Computed values

* Sr2AcPaN4 [P2/m]: r2SCAN shifted to the HSE06 gap refractive index at 589 nm (perpendicular to the bc plane) 2.72, refractive index at 589 nm (along b) 2.91, refractive index at 589 nm (along c) 2.93
* Ag3CuF6 [P2_1/c]: r2SCAN shifted to the HSE06 gap refractive index at 589 nm (at 23° from a) 1.89, refractive index at 589 nm (along b) 2.25, refractive index at 589 nm (at 57° from c) 1.87
* TlCoGaO4 [Imma]: r2SCAN+U shifted to the HSE06 gap refractive index at 589 nm (along a) 2.29, refractive index at 589 nm (along b) 2.28, refractive index at 589 nm (along c) 2.31
* Cs2Te3 [Cmc21]: r2SCAN+rVV10 shifted to the HSE06 gap refractive index at 589 nm (along a) 3.81, refractive index at 589 nm (along b) 2.25, refractive index at 589 nm (along c) 3.70
* C3H11N6O3PS2 [P-1]: r2SCAN+rVV10 shifted to the HSE06 gap refractive index at 589 nm (at 51° from a) 1.71, refractive index at 589 nm (at 42° from a) 1.80, refractive index at 589 nm (at 33° from b) 1.87
* CdH2P2O7 [C2/c]: r2SCAN shifted to the HSE06 gap refractive index at 589 nm (at 42° from c) 1.58, refractive index at 589 nm (at 31° from a) 1.59, refractive index at 589 nm (along b) 1.65
* Li4Dy3HoTe8 [R-3m]: r2SCAN+rVV10 shifted to the HSE06 gap refractive index at 589 nm (across c) 3.25, refractive index at 589 nm (along c) 2.98
* CuNiF4 [Cmmm]: r2SCAN+U shifted to the HSE06 gap refractive index at 589 nm (along a) 1.59, refractive index at 589 nm (along b) 1.56, refractive index at 589 nm (along c) 1.57
* BaLa2ZnS5 [I4/mcm]: r2SCAN shifted to the HSE06 gap refractive index at 589 nm (across c) 2.64, refractive index at 589 nm (along c) 2.60
* Na2B2S7 [C2/c]: r2SCAN shifted to the HSE06 gap refractive index at 589 nm (along b) 2.10, refractive index at 589 nm (at 15° from c) 2.11, refractive index at 589 nm (at 46° from a) 2.46
* Hf2ON2 [P1]: r2SCAN shifted to the HSE06 gap refractive index at 589 nm (at 54° from b) 2.57, refractive index at 589 nm (at 36° from b) 2.58, refractive index at 589 nm (at 25° from c) 2.58
* HgMnTeO6 [P312]: r2SCAN+U shifted to the HSE06 gap refractive index at 589 nm (across c) 2.40, refractive index at 589 nm (along c) 2.25
* ZnMn2O4 [I41/a]: r2SCAN+U shifted to the HSE06 gap refractive index at 589 nm (across c) 2.24, refractive index at 589 nm (along c) 2.49; vs measured: ZnMn2O4 (hetaerolite, I41/amd): refractive index = 2.34 (at 589 nm, in the basal plane), refractive index = 2.1 (at 589 nm, along c)
* TaO2 [I41/a]: r2SCAN shifted to the HSE06 gap refractive index at 589 nm (across c) 3.13, refractive index at 589 nm (along c) 3.49
* Tl2Zr3OF12 [R-3m]: r2SCAN shifted to the HSE06 gap refractive index at 589 nm (across c) 1.74, refractive index at 589 nm (along c) 1.76
* Cs2NaAs [P6_3/mmc]: r2SCAN+rVV10 shifted to the HSE06 gap refractive index at 589 nm (across c) 3.39, refractive index at 589 nm (along c) 3.42
* YAgSiS4 [P21/m]: r2SCAN shifted to the HSE06 gap refractive index at 589 nm (along b) 2.42, refractive index at 589 nm (at 39° from c) 2.43, refractive index at 589 nm (at 33° from a) 2.54
* CaPdSeO6 [P312]: r2SCAN shifted to the HSE06 gap refractive index at 589 nm (across c) 2.41, refractive index at 589 nm (along c) 2.07
* C20H24N2O6 [P-1]: r2SCAN+rVV10 shifted to the HSE06 gap refractive index at 589 nm (at 29° from b) 1.52, refractive index at 589 nm (at 32° from c) 1.87, refractive index at 589 nm (at 51° from a) 2.61
* K2PI5 [I4mm]: r2SCAN+rVV10 shifted to the HSE06 gap refractive index at 589 nm (across c) 2.83, refractive index at 589 nm (along c) 2.15
* BeInF3 [Pnma]: r2SCAN shifted to the HSE06 gap refractive index at 589 nm (along a) 1.99, refractive index at 589 nm (along b) 1.76, refractive index at 589 nm (along c) 2.14
* C8H20Br4N2Pb [P2_1/c]: r2SCAN+rVV10 shifted to the HSE06 gap refractive index at 589 nm (nearly perpendicular to the bc plane) 1.86, refractive index at 589 nm (at 5° from c) 1.94, refractive index at 589 nm (along b) 1.94
* CrBrF6 [P2_1]: r2SCAN+rVV10 shifted to the HSE06 gap refractive index at 589 nm (at 19° from a) 1.54, refractive index at 589 nm (along b) 1.68, refractive index at 589 nm (at 13° from c) 1.72
* alpha-dialuminum trisulfide: r2SCAN shifted to the HSE06 gap refractive index at 589 nm (across c) 2.23, refractive index at 589 nm (along c) 2.27